First-principles data

- ScAgF₄ [P2₁/c, no. 14], (010)-oriented surface, d_slab = 12.9 Å: r2SCAN meta-GGA E_vac − E_CBM 3.87 eV